DFT results

We ran HSE06 on r2SCAN geometries on an In atom (neighbours O at 2.14, 2.17, 2.18, 2.22, 2.28 and 2.36 Å; nearest metal Zn at 3.12 Å; 5.7 Å from the defect) at an O vacancy (charge +1; the missing O was bonded to 3 In and 1 Ga; nearest metals In at 2.0 Å, In at 2.1 Å, In at 2.4 Å, Ga at 2.4 Å and Ga at 2.9 Å) in am-InGaZnO₄ (remark: a learned potential made the glass; this form is never the stable one in HSE06) and found that its local s spin magnetization inside the PAW sphere is 0.003 electrons, its p-orbital spin population in the atom's PAW sphere is 0.002 electrons and its net spin of d character in the atom's projector augmented-wave sphere is 0.001 electrons.